[r2SCAN meta-GGA] InB3Sb2As2 in Amm2, -4.5% biaxial strain in the (001) plane: unit-cell edge length a = 3.489 Å, b-axis length = 7.412 Å, lattice constant c = 11.34 Å, density = 6.122 g/cm^3, avg. NN distance r_NN = 2.200 Å, min. In–1NN distance = 2.457 Å
[HSE06 hybrid DFT] ZrNbV4 in F-43m, +0.5% uniaxial strain along [111]: volume = 15.4 A^3/atom
[r2SCAN meta-GGA] Ta2Si3C5 in P3m1, -2.25% uniaxial strain along [0001], other dimensions held: avg. NN distance r_NN = 1.919 Å, min. Si–1NN distance = 1.868 Å, first-shell Si bond distance (max.) = 1.939 Å
[HSE06 hybrid DFT] Al3Ga2ZnMg3 in P-62m: formation energy per atom = -0.10 eV atom⁻¹
[HSE06 hybrid DFT] InMg3 in P63/mmc, on the lattice of Ti3In: computed band gap E_g = 0.00 eV; vs lab value: unstrained InMg3 (AuCu3 type, Pm-3m): band gap 0 eV (a metal, no gap)
[r2SCANh] Al3In3NP5 in P3m1, +1.5% uniaxial strain along [1-100], other dimensions held (remark: doubtful): computed band gap E_g = 0.25 eV
[BEEF-vdW] RuTa5 in C2/m: volume = 17.5 A^3/atom
[MACE-MPA-0 (machine-learned potential)] SnBaSc2O6 in R3: lowest Γ-point phonon frequency excluding acoustic modes (imaginary reported as negative) = 92.99 cm-1
[HSE06 hybrid DFT] ordered PtSe0.75S0.25 in I-42m: computed band gap E_g = 1.21 eV
[HSE06 hybrid DFT] MgBa3O4 in Pm-3m: harmonic average of the effective mass of holes over crystal directions = 0.823 mₑ
[r2SCAN meta-GGA] Al3GaP2Sb2 in P-4m2, +2% uniaxial strain along [001], other dimensions held: avg. NN distance r_NN = 2.509 Å, min. P–1NN distance = 2.441 Å, first-shell P bond distance (max.) = 2.447 Å
[r2SCAN+rVV10] Mo3S2Se4 in P-3m1: volume = 19.6 A^3/atom
[r2SCAN+D3(BJ)] La2Te2S in R-3m: computed band gap E_g = 1.34 eV
[DFT-LDA] Al3Pd2Sc3Si in P-62m: formation energy per atom = -0.77 eV atom⁻¹
[DFT (PBEsol)] Al2C3N6 in R-3c: volume = 10.7 A^3/atom
[DFT (PBEsol)] TiCoAl2 in P4/mmm: volume = 13.5 A^3/atom
[r2SCAN+D3(BJ)-ATM] Ga4MgP4S in R3m (remark: doubtful: it includes the strain energy of another functional's geometry): formation energy per atom = -0.71 eV atom⁻¹
[HSE06 hybrid DFT] PtTa in Cmcm, +3% biaxial strain in the (010) plane: DOS within ~0.2 eV of E_F = 0.461 states/eV per atom, ⟨v_F⟩ = 4.488 10⁵ m/s, elastic strain energy = 39.85 meV/atom, average of the two in-plane principal stresses (tension taken as positive) = 12.43 GPa
[r2SCAN+rVV10+SOC] Ir2PtSi4 in R-3m, at 3 GPa: computed band gap E_g = 0.00 eV
[evGW@r2SCAN] Mn2GeSe4 in I-42m: computed band gap E_g = 2.49 eV
[HSE06 hybrid DFT] Al3PAs2 in I-4m2, +0.8% biaxial strain in the (110) plane: volume = 22.2 A^3/atom
[MACE-MPA-0 (machine-learned potential)] Sc6Mg2O in Fm-3m: lowest Γ-point phonon frequency excluding acoustic modes (imaginary reported as negative) = 73.76 cm-1
[r2SCAN+SOC] Cu2Mg2Ba in I4/mmm, +0.75% uniaxial strain along [001]: DOS within ~0.2 eV of E_F = 0.536 states/eV per atom, elastic strain energy = 0.119 meV/atom, axial stress under uniaxial loading (tensile positive) = 0.270 GPa
[r2SCAN meta-GGA] InRh2Ti in Fm-3m: volume = 15.5 A^3/atom
[DFT (PBEsol)] V3W5 in Im-3m: Poisson's ratio (Hill) = 0.329, polycrystalline longitudinal sound velocity = 5.269 km s⁻¹, speed of sound (shear waves, polycrystal) = 2.661 km s⁻¹, θ_D from the mean sound velocity = 363.5 K
[rVV10] arsenic selenide (As2Se3) in P-3m1, +1.6% biaxial strain in the (0001) plane: lowest Γ-point phonon frequency excluding acoustic modes (imaginary reported as negative) = -33.58 cm-1
[MACE-MPA-0 (machine-learned potential)] CoMnEuP2 in I-4m2: lowest Γ-point phonon frequency excluding acoustic modes (imaginary reported as negative) = 112.3 cm-1
[DFT (PBEsol)] MgTi2Zr in P4mm: formation energy per atom = 0.03 eV atom⁻¹
[PBEsol+D3(BJ)] AlGa5P2As4 in R3: formation energy per atom = -0.29 eV atom⁻¹
[r2SCAN+D3(BJ)] Bi2SrO4 in C2/m, +1.5% biaxial strain in the (100) plane (remark: without LO-TO splitting): highest phonon wavenumber at q = 0 (without LO–TO splitting) = 683 cm-1
[vdW-DF2] Y2K2Se3S in Cm: formation energy per atom = -2.02 eV atom⁻¹
[r2SCAN meta-GGA] magnesium selenide (MgSe) in R3m: lowest Γ-point phonon frequency excluding acoustic modes (imaginary reported as negative) = 44.89 cm-1, mean clamped-ion dielectric constant = 4.238, directionally averaged long-wavelength refractive index = 2.059, birefringence (n_e − n_o) = 0.011; vs lab value: MgSe (phase not stated): refractive index 2.42 (at 589 nm); MgSe (rock-salt, Fm-3m): electronic permittivity 5.95